Task: estimate the rSCAN result for GaSe [Fm-3m] (remark: doubtful).
Answer: average DOS within approximately ±0.4 eV of the Fermi level 0.347 states/eV per atom